{"formula": "arsenic oxychloride", "sg": "P4/nmm", "case": "in the SbOCl lattice", "xc": "SCAN+rVV10", "calculated band-gap energy [eV]": 1.5}
{"formula": "palladium dioxide", "sg": "R-3m", "xc": "HSE06+D3", "calculated band-gap energy [eV]": 2.7}
{"formula": "KNaIn₂Br₄", "sg": "P2/m", "xc": "HSE", "calculated band-gap energy [eV]": 3.2}
{"formula": "RuOI₂", "sg": "Immm", "xc": "vdW-DF3-opt2", "calculated band-gap energy [eV]": 0.0}
{"formula": "HfSnS₂Se₂", "sg": "Cm", "xc": "r²SCAN+D3(BJ)-ATM", "remark": "doubtful: so small a gap may close between the k-points", "calculated band-gap energy [eV]": 0.0}
{"formula": "Sr₅MgS₆", "sg": "C2/m", "xc": "HSE", "calculated band-gap energy [eV]": 3.5}
{"formula": "In₃AlPAs₃", "sg": "Pmm2", "case": "at 2 gigapascals", "xc": "r²SCAN", "calculated band-gap energy [eV]": 0.9}
{"formula": "AuBiS₂", "sg": "R-3m", "case": "-0.75% (0001) biaxial strain", "xc": "GLLB-SC", "calculated band-gap energy [eV]": 2.0}
{"formula": "InAl₄P₄As", "sg": "R3m", "xc": "MS2", "calculated band-gap energy [eV]": 1.5}
{"formula": "CuAuGa₂S₄", "sg": "I-4", "case": "in the CuAuAl₂S₄ lattice", "xc": "r²SCAN", "calculated band-gap energy [eV]": 0.9}
{"formula": "MgIr2In", "sg": "P4/mmm", "xc": "HSE", "calculated band-gap energy [eV]": 0.0}
{"formula": "CdHg₃S₄", "sg": "P-43m", "case": "in the MgHg₃S₄ lattice", "xc": "rSCAN", "calculated band-gap energy [eV]": 0.3}
{"formula": "Cd₃ZnSe₄", "sg": "R3m", "case": "in the Cd₃ZnS₄ lattice", "xc": "rMS-RPBEl", "calculated band-gap energy [eV]": 1.2}
{"formula": "CaTa2O6", "sg": "P4/mmm", "experiment": "CaTa2O6 (phase not stated): band gap = 4.0 eV", "xc": "HSE", "calculated band-gap energy [eV]": 3.6}
{"formula": "PbSn₂ZnTe₄", "sg": "C2/m", "xc": "HSE", "calculated band-gap energy [eV]": 0.0}
{"formula": "Ga₆N₂P₂SbAs", "sg": "P1", "case": "in the Al₆N₂P₂SbAs lattice", "xc": "HSE", "calculated band-gap energy [eV]": 0.0}